beta-trisilicon tetranitride [P6_3/m], P_{N}, at the N site with 3 Si neighbors (average distance 1.74 Å), spin moment 0 μB in the 0 charge state and 1 μB in the -1 charge state / r2SCAN (remark: one charge is never the lowest (negative U); such energies were too low in their lab check) / vertical absorption energy for exciting an electron from the defect at charge -1 to the conduction band 2.26 eV / vertical transition energy for radiative hole capture, initial charge state -1 2.73 eV
Nb5Ga13 [Cmmm], r2SCAN structure, axes c < a < b / PBEsol / vF (Fermi-surface average) 4.33 ×10⁵ m/s
CH3C(CH)(CH3)NH2 on Ni(111) / RPBE//rev-vdW-DF2 (remark: the same calculation in rev-vdW-DF2 missed its lab check) / energy of formation from CH4(g), NH3(g) and H2(g) 4.32 eV
HfF4(100) with a single extra HfF4 formula unit, reaction HfCl3* + F* + SiCl4(g) → HfCl4* + SiFCl3(g) at the added Hf atom (originally bonded to 6 F), in-plane supercell area: 1.52 nm2 / RPBE//r²SCAN+rVV10 (remark: not checked against measurements; a state may be metastable) / reaction energy of the ligand's uptake -0.09 eV